Calculated properties

Within RPBE//r2SCAN+rVV10, the reaction Be (adatom) + Ga (top layer) → Be (top layer) + Ga (adatom) (incorporation of an adatom) on clean GaSb(110) surface (1.58 nm² cell) (remark: not checked against measurements; includes a rearrangement of the surface) is found to have an energy of incorporation, negative when favorable of -0.95 eV.
Within r2SCAN ΔSCF on r2SCAN+rVV10 geometries, a Si atom (bonded to 2 H and 2 N) of intact adsorbed SiH2(NEt2)2 on a-Al2O3 functionalized with OH at 7.2 groups/nm² (coverage 0.45 per nm²) (remark: not checked against measurements; one small patch, and a learned potential made the glass; the surface is metastable, as it has a lower form) is found to have a Si 2p3/2 chemical shift relative to Si bonded to 2 H and 2 N in gaseous bis(diethylamino)silane of 0.31 eV, an initial-state part of the Si 2p3/2 shift (relative to Si bonded to 2 H and 2 N in gaseous SiH2(NEt2)2) of 1.20 eV and a final-state (screening) part of the Si 2p3/2 shift (relative to Si bonded to 2 H and 2 N in gaseous SiH2(NEt2)2) of -0.89 eV.
cyclopentadienyl on the Ir(100) surface (1.19 nm² cell) was studied in rev-vdW-DF2 (remark: not checked against measurements; a forced packing, past saturation), where its average formation energy per adsorbate at a coverage of 4.2 nm⁻², relative to gas-phase CH4 and H2 equals 4.32 eV.
an La atom inserted into amorphous Ni50Zr50 (relaxed from the largest voids, mean over sites) was studied in RPBE on r2SCAN geometries (remark: not checked against measurements; a learned potential made the glass; some hops end in hardly any well; other atoms move most in some hops), where its solution energy at the saddle point of the lowest-barrier hop, relative to bulk La equals 2.45 eV.
The (1 1 2) facet of NTi (Fm-3m, cubic) (unreconstructed, vicinal to Ti-ended (111), second lowest-energy edge termination in PBEsol at midway chemical potentials, whose least coordinated atom is Ti with 3 neighbours, with 0.33 more N atoms per period than the crystal and its terraces would have) was studied in RPBE on rescaled PBEsol geometries (remark: not checked against measurements), where its specific surface energy (chemical potentials midway between the pure elements' limits) equals 2.65 J m-2.
A freestanding 0.69 nm (100) film of AsNb (I41md, tetragonal) (4 atomic layers, with 2.4 F atoms/nm² adsorbed in an ordered layer on the top face, 300 K, current along [010]) was studied in PBEsol on rescaled r2SCAN geometries (remark: not checked against measurements; a slightly lower magnetic state may exist), where its ballistic conductance per unit width G/W equals 3.16 G₀/nm, its ballistic conductance per unit cross-sectional area equals 0.356 ×10¹⁵ S/m², its Sharvin conductance per unit area relative to the bulk value equals 6.56 and its electrical conductivity normalized to the bulk value for the same constant relaxation time equals 2.93.
An In atom (with a share of the trapped electrons; neighbours O at 2.08, 2.16, 2.24 and 2.35 Å; nearest metal Ga at 2.70 Å; 2.13 Å from the defect) at an O vacancy with one H 3.8 Å away (charge -1; as H on metal; the missing O was bonded to 3 Ga; the metals nearest to the vacant site are Ga at 1.4 Å, In at 2.1 Å, Zn at 2.4 Å, Ga at 3.3 Å and Ga at 3.4 Å) in amorphous In-Ga-Zn oxide (In:Ga:Zn = 1:3:2) was studied in r2SCAN (remark: a learned potential made the glass; metals trap two of the electrons, and in HSE06 such forms are almost never as stable as charge +1), where its defect-induced increase in the s-electron population of the atom's sphere equals 0.13.
gaseous SbMe2(NiPr2) (name: (diisopropylamido)dimethylantimony) was studied in binary-encounter-Bethe (BEB) theory on Hartree-Fock orbitals with an ωB97M-V threshold (remark: not checked against measurements), where its 8 eV total electron ionisation (EI) cross-section equals 0.135 Å², its 10 eV total electron ionisation (EI) cross-section equals 0.917 Å², its 12 eV total electron ionisation (EI) cross-section equals 1.91 Å², its 15 eV total electron ionisation (EI) cross-section equals 4.29 Å², its 20 eV total electron ionisation (EI) cross-section equals 10.7 Å² and its 30 eV total electron ionisation (EI) cross-section equals 19.9 Å².
Within RPBE//rev-vdW-DF2, the reaction Mo(PhEt)2* → Mo(cyclo[C(CHCH3)CHCHCHCHCH])(PhEt)* + H* on Mo(321) precovered with 9.0 NH per nm² (1.67 nm² cell, PhEt: ethylbenzene) (remark: the layer rearranges into a higher form than its reference, and a lower one may exist; the search may have missed a lower arrangement of the layer) is found to have a transition-state level on the energy profile, with the gas-phase reactant as zero of 4.50 eV.
A free-standing 0.89 nm thick (001) film of Cu3Al (Pmmn) (with the a axis shorter than b, 8 atomic layers, both faces Al/Cu-terminated and cut 0.77 Å above the next Cu layer) was studied in PBEsol on rescaled r2SCAN geometries (remark: this method missed its lab check on elements' work functions), where its Φ equals 4.55 eV.
the reaction COOH* → CO2* + H* on Si/Ti-terminated Ti5Si3(0001) was studied in rev-vdW-DF2 (remark: this method missed its lab check; the program warned about an electronic state), where its forward activation barrier from the adsorbed reactant equals 0.79 eV.
Within HSE06-D3(BJ)//r2SCAN+rVV10, the ligand transfer F* + CCl4 → Cl* + CFCl3, which hands Cl to the added Zr atom (originally bonded to 6 F) on β-ZrF4(100) plus one ZrF4 formula unit (1.54 nm² cell) (remark: not checked against measurements) is found to have an E_ads before reaction (negative = bound) of -0.39 eV, a ΔE_r from isolated reactants to desorbed products of 0.17 eV, a ΔE from separated reactants to adsorbed products, prior to desorption of -0.21 eV, an energy change on desorption of the gaseous product of 0.38 eV and a reaction energy with the surface in its lowest-energy configuration found, separated reactants to separated products of 0.02 eV.